formula, space group, theory, position of the strongest infrared absorption band [1/cm], integrated molar absorption coefficient of the strongest IR band [km/mol], infrared intensity sum [km/mol], frequency of the highest polar LO mode [1/cm]
PrAlO3, "Pm-3m, no. 221", r2SCAN meta-GGA, 433, 2200, 4614, 766